Simulation summary

* dissociative ionization of gaseous In(CF3)2 by electron impact to give In(CF3) + CF3⁺ + 2 e⁻: r2SCAN-D4//ωB97X-D3(BJ) (remark: not checked against measurements) thermochemical onset at 0 K 10.03 eV
* Zr adatom on freestanding monolayer 1T-ZrSe2: HSE (remark: such values missed their lab check) (0/-1) defect level above the top of the valence band 1.03 eV, (0/-1) defect level below the bottom of the conduction band 0.18 eV, ε(0/-1) vs. vacuum -5.15 eV, (-1/-2) defect level above the top of the valence band 1.28 eV, (-1/-2) defect level below the bottom of the conduction band -0.07 eV, ε(-1/-2) vs. vacuum -4.90 eV
* m-ZrO2, interstitial La (La_i), at the global minimum of its migration energy profile: r²SCAN (remark: a rival form or path lies close; not checked against measurements) relaxation volume in charge state +3 with the Fermi level at the valence band maximum 32.2 Å^3, defect relaxation volume in charge state +3 at EF = E_CBM 32.6 Å^3
* the aqueous reaction HF + GeF2(GeH3)2 → GeF3(GeH3) + GeH4, undissociated molecules at 1 mol/L in pure water, no explicit solvent: LC-ωPBE-D3(BJ)/SMD//B3LYP-D4 (remark: checked against only a few measurements; the continuum hydrates HF too weakly) reaction Gibbs energy ΔrG at 25 °C -38.8 kJ/mol
* α-cristobalite SiO2(101) surface with 4.9 Si-H groups per nm², reaction MoOCl4 → MoOCl4* (with its Mo=O added across a bond of the surface's Si, which opens), in-plane cell area 1.63 nm², pressure of the gas 10 Pa: transition-state theory on r2SCAN+rVV10 (remark: this method missed its lab check on sticking probabilities; with estimated vibrations) log10 of the frequency factor for reaction of the adsorbed molecule in s⁻¹ at 250 °C 12.2, base-10 logarithm of the unimolecular rate constant from the adsorbed state in s⁻¹ at 250 °C -2.7
* CoSi2(111) without adsorbates, its outer trilayer consisting of one Co plane between two Si planes, surface Si atom (bonded to 3 Co and 2 Si, and to F of the adsorbate; 0.1 Å above the adsorbate-free surface's top heavy atom; one of 2 alike) beside reacted SF6 (split into F3S (on Co) and 3 × F (on Si)), at a coverage of 0.91/nm²: r2SCAN on r2SCAN+rVV10 geometries (remark: other products may be lower) initial-state Bader charge of Si (no core hole) 1.23 e, Bader atomic charge q(Si) in the core-hole final state, hole charge counted 0.41 e
* amorphous Al2O3 with 7.2 OH per nm², inhibitor layer of (dimethylamino)trimethylsilane (bound by SiMe3(NMe2) + H* → SiC3H9* + C2H7N), 1.11 nm² cell, 0.9 molecules per nm²: r2SCAN+rVV10 (remark: one patch of a glass that a learned potential made; the slab has a lower form) average Si-O distance in the surface bonds 1.61 Å, mean Bader charge summed over the atoms of a molecule's largest adsorbed fragment 0.83 e, dipole moment change per cell with respect to the uninhibited surface (positive end outward = positive) -0.05 e Å
* Si, substitutional Sn atom neighboring interstitial N (Sn_Si–N_i), charge 0, spin 1/2, about Cs symmetry, nucleus: Sn with 4 Si at 2.55 to 2.64 Å, part of the defect, 3.22 Å from the atom with the most spin: PBEsol on HSE06 geometries (remark: sensitive to the k-mesh; the isotropic part lacks core polarization) isotropic ¹¹⁹Sn hyperfine coupling constant A_iso -520 MHz, anisotropic ¹¹⁹Sn hyperfine coupling constant b (A∥ = a + 2b) 10.2 MHz
* Ni(CO)4 adsorbed on bare Cu(111), coverage 1.14 per nm², intact: rev-vdW-DF2 minimum C-Cu distance between adsorbate C and surface Cu 1.97 Å
* gas-phase ion-pair dissociation e⁻ + ZrOBr → ZrO⁺ + Br⁻ + e⁻: ωB97M-V//ωB97X-D3(BJ) (remark: not checked against measurements) thermochemical onset at 0 K 7.53 eV
* a-Ga2O3, nearest metal to an H on metal at an O vacancy holding two H (charge 0): r²SCAN (remark: such values missed their lab check; a learned potential made the glass) mean absolute ⁷¹Ga NQCC (C_Q) across 8 sites where that atom is Ga 20.0 MHz, ⁷¹Ga nuclear quadrupole coupling constant C_Q (smallest absolute value, 8 sites with Ga in that position) 4.6 MHz, magnitude of the strongest ⁷¹Ga NMR quadrupolar coupling C_Q among 8 such Ga sites 40.3 MHz, 1σ variability of the ⁷¹Ga QCC magnitude (C_Q) among 8 Ga sites 11.3 MHz
* SiCl2CH3 on the Si-terminated (110) surface of Mo3Si: RPBE//rev-vdW-DF2 (remark: the same calculation in rev-vdW-DF2 missed its lab check) formation energy referenced to gas-phase CH4, SiH4, HCl and H2 -1.48 eV